Ba2IrH5 (I4mm) by GGA-PBEsol -> formation energy -0.60 eV/atom
tetragonal TaMoVCrC2 (P4mm, No. 99), under uniaxial strain of -1% in the [110] direction by PET-OMat-S (machine-learned potential) -> volume 11.5 Å³/atom
rhombohedral IrPtNiSi3 (R3m, No. 160) by RPA@r2SCAN -> formation energy -0.31 eV/atom
Ga3NPAs (P3m1), at 5 GPa by rev-vdW-DF2 -> density of states within about 0.2 eV of the Fermi level 0.087 states/eV per atom
tetragonal copper(I) fluoride (I4/mmm, No. 139) by DFT-LDA -> density of states within about 0.2 eV of the Fermi level 0.624 states/eV per atom, mean Fermi velocity 1.859 10⁵ m/s, largest spin moment on one atom 0.000 μB
cubic Hf3GeO8 (P-43m, No. 215) by DFT-LDA -> theoretical band gap 4.33 eV
monoclinic Mn4S3Te (Cm, No. 8), using the Cd4S3Te cell parameters by rVV10 -> magnetic moment 2.50 μB/atom
tetragonal HfZrTa2Ge2 (I4mm, No. 107) by r2SCAN+SOC -> formation energy -0.67 eV/atom
Rh2O3(II)-type gallium oxide, +1% biaxial strain parallel to (100) by r²SCAN -> energy relative to the unstrained cell 1.988 meV/atom, mean in-plane stress, positive in tension 3.358 GPa
rhombohedral Mn3Fe5 (R32, No. 155) by GGA-PBEsol (remark: doubtful: the cell isn't fully relaxed) -> magnetic moment 0.84 μB/atom
tetragonal InHCl (I4/mmm, No. 139), P = 2 GPa by DFT-LDA -> volume 19.1 Å³/atom
Ag2CdSiSe3Te (Cm), -1.5% biaxial strain in the (100) plane by HSE -> theoretical band gap 1.20 eV
monoclinic CsKSb2O4 (C2, No. 5) by HSE -> formation energy -1.48 eV/atom
orthorhombic Cs2Y2CaMgSe6 (Amm2, No. 38) by GGA-PBEsol (remark: without LO-TO splitting) -> highest zone-center phonon 327 cm-1
AuPO4 (I-4) by optB88-vdW -> electron effective mass 2.83 m_e
cubic Ti6IrBi (Pm-3, No. 200) by r2SCAN-L -> density of states within about 0.2 eV of the Fermi level 1.063 states/eV per atom